Computed values

1. bare Cu(111), reaction Hf(MeCp)2Me2 → Hf(MeCp)Me2* + MeCp* (Hf(MeCp)2Me2 = dimethylbis(methylcyclopentadienyl)hafnium), 1.48 nm² cell: optB88-vdW//r²SCAN+rVV10 (remark: r2SCAN+rVV10 missed its lab check on barriers; the saddle may be that of another motion) transition-state energy relative to the adsorbed state 1.48 eV, ETS − E(separated reactants) 0.46 eV
2. amorphous Ta2O5 with 4.7 OH per nm², carrying the product of O-H* + Ru(acac)3 → O-Ru(acac)2* + Hacac, reaction Ru(acac)2* + H2 → RuH(acac)* + Hacac, 1.27 nm² of surface per supercell: rev-vdW-DF2//r²SCAN+rVV10 (remark: not checked against measurements; a higher saddle may lie on the way; an unconfirmed saddle; one patch of a glass that a learned potential made; the slab has a lower form) transition-state energy relative to the adsorbed state 1.39 eV